{"compound": "Pt2GeSi", "space_group": "Pmma", "method": "revPBE", "near-Fermi-level density of states (DOS, window half-width ≈ 0.2 eV) [states/eV per atom]": 0.184}
{"compound": "In2Al3P2As3", "space_group": "R3m", "method": "PET-OMAD-S (machine-learned potential)", "arithmetic mean of the Voigt and Reuss shear moduli [GPa]": 32.36, "VRH Young's modulus [GPa]": 83.52, "elastic constant C11 [GPa]": 115.5, "elastic constant C12 [GPa]": 45.45, "elastic constant C13 [GPa]": 37.04, "elastic constant C33 [GPa]": 128.7}
{"compound": "Y4As2S3", "space_group": "P-6m2", "system": "Sr_Y (10-fold site), 1-in-12 replacement", "method": "PBE", "remark": "doubtful: it includes the strain energy of another functional's geometry", "substitution energy [eV]": 1.02}
{"compound": "AlBAs2", "space_group": "R3m", "system": "(11-20) surface, 9.1 Å film", "method": "HSE06", "E_vac − E_CBM [eV]": 4.31}
{"compound": "Ru8Ge2BP", "space_group": "I4mm", "method": "optB86b-vdW", "mean atomic volume [Å^3/atom]": 13.7}
{"compound": "(10-10) alpha-Ti surface", "system": "t_film = 5.0 Å", "experimental value": "Ti (hcp, P63/mmc): work function 4.33 eV", "method": "LDA", "work function Φ [eV]": 4.00}
{"compound": "AlBSb2", "space_group": "R3m", "system": "Zn substituting for B, 1 in 7", "method": "r2SCAN", "cell parameter a [Å]": 4.047, "unit-cell parameter c [Å]": 20.54, "⟨d⟩ from the doped site to its 4 NNs [Å]": 2.633, "ΔV_atom/V_atom [%]": 1.888}
{"compound": "Ga4Al2As5N", "space_group": "Pm", "system": "Hg substituting for Ga (site 2 of 4), 1 in 8", "method": "PET-MAD-S 1.6 (machine-learned potential)", "substitution energy [eV]": 1.81}
{"compound": "Sn2Si5Ge", "space_group": "P3m1", "system": "In substituting for Ge, 1 in 4", "method": "PBEsol", "remark": "doubtful", "near-Fermi-level density of states (DOS, window half-width ≈ 0.4 eV) [states/eV per atom]": 0.116}
{"compound": "Pb2SSe", "space_group": "Pmn21", "system": "(100) surface, 8.6 Å film", "method": "LDA", "remark": "doubtful: it includes the strain energy of another functional's geometry", "surface energy σ [J m⁻²]": 0.42}
{"compound": "InGa2Al3As6", "space_group": "P1", "system": "Sn substituting for Ga (site 1 of 2), 1 in 4", "method": "PBEsol", "cell parameter a [Å]": 4.112, "lattice parameter b [Å]": 7.083, "unit-cell parameter c [Å]": 10.80, "⟨d⟩ from the doped site to its 4 NNs [Å]": 2.649, "ΔV_atom/V_atom [%]": 2.627}
{"compound": "WVS3Se", "space_group": "P3m1", "system": "Va_Se⁰, calculated in a cell of 24 atoms", "method": "vdW-DF", "near-Fermi-level density of states (DOS, window half-width ≈ 0.4 eV) [states/eV per atom]": 0.342, "spin polarization ratio near the Fermi energy [%]": -31.13, "net spin magnetization integrated over the cell [Bohr magnetons]": 3.298, "largest atomic spin magnetic moment [Bohr magnetons]": 0.875}